Simulation summary

| Compound | System | Method | Result |
|---|---|---|---|
| product adduct in the gas-phase ligand-exchange reaction of In(CH$_3$)$_3$ with SiCl$_4$ to give In(CH$_3$)$_2$Cl and SiCl$_3$CH$_3$ | spin multiplicity 1 | ωB97X-D3(BJ) | entropy at 298 K and 1 bar relative to the separated reactants -155.4 J/(mol K); In-Cl distance (additional bond between the two reactants) 2.88 Å; In-Cl Mayer bond order (additional bond between the two reactants) 0.20; total Hirshfeld charge on the first reactant's atoms 0.19 e |
| intermediate complex in the gas-phase oxidative addition reaction of Ni(PF$_3$)$_3$ with H$_2$ yielding NiH$_2$(PF$_3$)$_3$ | singlet state, old and new bonds both present | ωB97X-D3(BJ) | entropy at 298 K and 1 bar relative to the separated reactants -95.1 J/(mol K); total Hirshfeld charge on the first reactant's atoms -0.08 e |
| the reactant complex of the gas-phase reaction Al(CH3)3 + SiH3OH → Al(OSiH3)(CH3)2 + CH4 | singlet; second reactant: a molecular model of a lone silanol, in its smallest model; surface modeled: silica | ωB97X-D3(BJ) | entropy at 298 K and 1 bar relative to the separated reactants -153.5 J/(mol K); total Hirshfeld charge on the first reactant's atoms -0.26 e |
| an intermediate of the gas-phase ligand exchange Cu(dmap)2 + BH3 → CuH(dmap) + BH2OCH(CH2N(CH3)2)(CH3) | doublet, with both the old and the new bonds; dmap: 1-dimethylamino-2-propoxide | ωB97X-D3(BJ) | entropy at 298 K and 1 bar relative to the separated reactants -162.6 J/(mol K); Cu-B distance (additional bond between the two reactants) 2.41 Å; Cu-B Mayer bond order (additional bond between the two reactants) 0.23; total Hirshfeld charge on the first reactant's atoms 0.36 e; net spin population on the first reactant's atoms 0.93 |
| product adduct in the gas-phase ligand-exchange reaction of Al(CH$_3$)$_3$ with AlH$_3$ to give AlH(CH$_3$)$_2$ and AlH$_2$(CH$_3$) | spin multiplicity 1 | ωB97X-D3(BJ) | entropy at 298 K and 1 bar relative to the separated reactants -148.2 J/(mol K); Al-Al distance (additional bond between the two reactants) 2.59 Å; Al-Al Mayer bond order (additional bond between the two reactants) 0.32; Al-H distance (additional bond between the two reactants) 1.75 Å; Al-H Mayer bond order (additional bond between the two reactants) 0.45; total Hirshfeld charge on the first reactant's atoms -0.04 e |
| intermediate formed when HfCl$_4$ undergoes gas-phase ligand exchange with Al(C$_2$H$_5$)$_3$ to yield Hf(C$_2$H$_5$)Cl$_3$ and Al(C$_2$H$_5$)$_2$Cl | singlet state, old and new bonds both present | ωB97X-D3(BJ) | entropy at 298 K and 1 bar relative to the separated reactants -195.6 J/(mol K); Hf-Al distance (additional bond between the two reactants) 2.74 Å; Hf-Al Mayer bond order (additional bond between the two reactants) 0.17; Hf-C distance (additional bond between the two reactants) 2.59 Å; Hf-C Mayer bond order (additional bond between the two reactants) 0.38; total Hirshfeld charge on the first reactant's atoms -0.15 e |
| intermediate formed when NbBr$_5$ undergoes gas-phase ligand exchange with BH$_3$ to yield NbHBr$_4$ and BH$_2$Br | singlet state, old and new bonds both present | ωB97X-D3(BJ) | entropy at 298 K and 1 bar relative to the separated reactants -146.9 J/(mol K); Nb-B distance (additional bond between the two reactants) 2.74 Å; Nb-B Mayer bond order (additional bond between the two reactants) 0.22; total Hirshfeld charge on the first reactant's atoms 0.23 e |
| product-side complex on the gas-phase pathway from NH$_3$ + SiF(OSiH$_3$)$_3$ to HF + Si(NH$_2$)(OSiH$_3$)$_3$ | singlet; second reactant: a molecular model of a fluoride; surface modeled: silica | ωB97X-D3(BJ) | entropy at 298 K and 1 bar relative to the separated reactants -138.7 J/(mol K); total Hirshfeld charge on the first reactant's atoms 0.15 e |
| an intermediate of the gas-phase reaction C6H5NH2 + SiCl(OSiH3)3 → HCl + Si(OSiH3)3(NHC6H5) | singlet, whose only reacting bonds are the old H-N and the new Si-N; second reactant: a molecular model of a chloride; surface modeled: silica | ωB97X-D3(BJ) | entropy at 298 K and 1 bar relative to the separated reactants -227.9 J/(mol K); total Hirshfeld charge on the first reactant's atoms 0.35 e |
| intermediate complex in the gas-phase addition reaction of MoO$_2$Br$_2$ with HCHO giving Mo(HCOO)(OH)Br$_2$ | singlet, whose only reacting bonds are the old H-C and the new C-O | ωB97X-D3(BJ) | entropy at 298 K and 1 bar relative to the separated reactants -169.3 J/(mol K); Mo-O distance (additional bond between the two reactants) 1.96 Å; Mo-O Mayer bond order (additional bond between the two reactants) 0.91; total Hirshfeld charge on the first reactant's atoms 0.10 e |
| product complex of the gas-phase protolysis Ni(CH2CHCH2)Cp + HCl → Ni(CH2CHCH2)Cl + CpH | spin multiplicity 1 | ωB97X-D3(BJ) | entropy at 298 K and 1 bar relative to the separated reactants -133.0 J/(mol K); total Hirshfeld charge on the first reactant's atoms 0.29 e |
| pre-reaction complex of the gas-phase reaction Si(CH$_3$)$_3$(OCH$_3$) + HOSiH$_2$OSiH$_2$OH → Si(CH$_3$)$_3$(OSiH$_2$OSiH$_2$OH) + CH$_3$OH | singlet; second reactant: a molecular model of a pair of neighbouring silanols; surface modeled: silica | ωB97X-D3(BJ) | entropy at 298 K and 1 bar relative to the separated reactants -185.3 J/(mol K); total Hirshfeld charge on the first reactant's atoms 0.18 e |
| reactant complex of the gas-phase reaction MoH2Cp2 + Si(OH)(NH2)3 → MoH2(OSi(NH2)3)Cp + CpH | singlet; second reactant: a molecular model of a silanol on nitride; surface modeled: silicon nitride | ωB97X-D3(BJ) | entropy at 298 K and 1 bar relative to the separated reactants -170.6 J/(mol K); total Hirshfeld charge on the first reactant's atoms 0.06 e |
| encounter complex of W(CO)$_5$ and Si$_2$H$_6$ en route to the oxidative-addition product W(SiH$_3$)$_2$(CO)$_5$ in the gas phase | spin multiplicity 1 | ωB97X-D3(BJ) | entropy at 298 K and 1 bar relative to the separated reactants -152.1 J/(mol K); W-H distance (additional bond between the two reactants) 1.84 Å; W-H Mayer bond order (additional bond between the two reactants) 0.37; total Hirshfeld charge on the first reactant's atoms 0.00 e |
| reactant complex of the gas-phase ligand exchange Pt(acac)2 + Al(CH3)3 → Pt(acac)(CH3) + Al(acac)(CH3)2 | singlet; acac: acetylacetonate | ωB97X-D3(BJ) | entropy at 298 K and 1 bar relative to the separated reactants -174.7 J/(mol K); total Hirshfeld charge on the first reactant's atoms 0.36 e |
| complex formed between Mo(CO)5 and Si(OH)(CH3)(OSiH3)2 prior to their gas-phase reaction to MoH(OSi(CH3)(OSiH3)2)(CO)5 | singlet; second reactant: a molecular model of a silanol beside a methyl; surface modeled: a low-k organosilicate | ωB97X-D3(BJ) | entropy at 298 K and 1 bar relative to the separated reactants -197.0 J/(mol K); total Hirshfeld charge on the first reactant's atoms -0.12 e |